Simulation summary

crystal & case & method & remark & result \\
\hline
β-Si3N4(0001) with 6.0 NH2 and 6.0 NH per nm² & N atom (in BClH2N; bonded to 2 H and B; donating an H bond to N) of the adsorbed product of the step N-BCl2* + NH3 → N-BCl(NH2)* + HCl (earlier: BCl3 binds at N-H and loses Cl as HCl), coverage 0.67 per nm² & r2SCAN ΔSCF on r2SCAN+rVV10 geometries & its lab check passed, but had no case like this; the product may have lower forms & N 1s BE (vs. E_vac of the adsorbate-free surface, one-point calibration to experiment) 402.54 eV; XPS chemical shift of N 1s from the substrate component 2.12 eV; initial-state N 1s chemical shift referenced to the substrate signal 0.94 eV; final-state contribution to the N 1s core-level shift relative to the substrate peak 1.18 eV \\
α-cristobalite SiO2(101) with 2.4 OSiMe3 and 2.4 OH per nm² & N atom (in N2O; bonded to N and O) of reacted N2O (turned into CH3N2O (with CH3 from the slab, on Si)), coverage 0.61 per nm² & HSE06 ΔSCF on r2SCAN+rVV10 geometries & its lab check passed, but had no case like this; one of several forms of this termination; other products may be lower & N 1s BE (vs. E_vac of the adsorbate-free surface, one-point calibration to experiment) 407.02 eV \\
Ru(0001) slab with an ordered (2×2) overlayer of O adatoms in threefold hcp positions (¼ monolayer) & N atom (bonded to H, C and N; donating an H bond to O) of intact adsorbed 1,2,4-triazole, coverage 0.99 per nm² & RPBE ΔSCF on r2SCAN+rVV10 geometries & its lab check passed, but had no case like this & binding energy E_b of the nitrogen 1s level with respect to the Fermi energy after calibration to one experimental line 400.76 eV \\
AlN(101̄0) (clean surface) & N atom (bonded to 2 C and Si, and to Al of the surface; one of 2 alike) of intact adsorbed SiMe2(NMe2)2, coverage 1.08 per nm² & HSE06 ΔSCF on r2SCAN+rVV10 geometries & its lab check passed, but had no case like this; at best metastable, as a reacted form is lower & N 1s BE (vs. E_vac of the adsorbate-free surface, one-point calibration to experiment) 405.50 eV; XPS chemical shift of N 1s from the substrate component 4.38 eV \\
hydroxylated monoclinic HfO2(-111), with 2.3 terminal OH and 2.3 bridging OH per nm² & N atom (in C9H17HfN2O3; bonded to 2 C and Hf, and to Hf of the surface; one of 2 alike) of the adsorbed product of the step O-Hf(C5H5)(NMe2)2* + O3 → O-Hf(NMe2)2(C5H5O3)* (earlier: HfCp(NMe2)3 binds at O-H and loses NMe2 as HNMe2), coverage 0.76 per nm² & HSE06 ΔSCF on r2SCAN+rVV10 geometries & its lab check passed, but had no case like this; the product may have lower forms & N 1s BE (vs. E_vac of the adsorbate-free surface, one-point calibration to experiment) 403.16 eV \\
Mo(110)-(2×1)-O (θ = 1/2, 3-fold hollow sites) & N atom (bonded to 2 C) of intact adsorbed 1,2,4-triazole, coverage 0.89 per nm² & PBEsol ΔSCF on r2SCAN+rVV10 geometries & its lab check passed, but had no case like this & binding energy E_b of the nitrogen 1s level with respect to the Fermi energy after calibration to one experimental line 399.08 eV \\
hydroxyl-covered (0001) face of alpha-Al₂O₃ bearing 15.3 bridged OH groups per square nanometre & N atom (in C9H24HfN3; bonded to 2 C and Hf; one of 3 alike) of the adsorbed product of the step O-H* + Hf(NEtMe)4 → O-Hf(NEtMe)3* + HNEtMe, coverage 0.73 per nm² & r2SCAN ΔSCF on r2SCAN+rVV10 geometries & its lab check passed, but had no case like this; the product may have lower forms & N 1s BE (vs. E_vac of the adsorbate-free surface, one-point calibration to experiment) 401.23 eV \\
OH-terminated m-ZrO₂(1̄11) (4.5 bridging OH nm⁻²) & N atom (in C12H33HfN4; bonded to H, 2 C and Hf; donating an H bond to O) of reacted Hf(NEtMe)4 (turned into C12H33HfN4 (with H from the slab, on O and Zr)), coverage 0.75 per nm² & PBEsol ΔSCF on r2SCAN+rVV10 geometries & its lab check passed, but had no case like this; other products may be lower & N 1s BE (vs. E_vac of the adsorbate-free surface, one-point calibration to experiment) 403.95 eV \\
RuAl(110) (clean surface) & N atom (bonded to 2 C and Si) of intact adsorbed SiH(NMe2)3, coverage 1.00 per nm² & RPBE ΔSCF on r2SCAN+rVV10 geometries & its lab check passed, but had no case like this; at best metastable, as a reacted form is lower; the hole is probably overscreened in this small cell; a charge-transfer final state, so the main line may lie higher & binding energy E_b of the nitrogen 1s level with respect to the Fermi energy after calibration to one experimental line 399.65 eV \\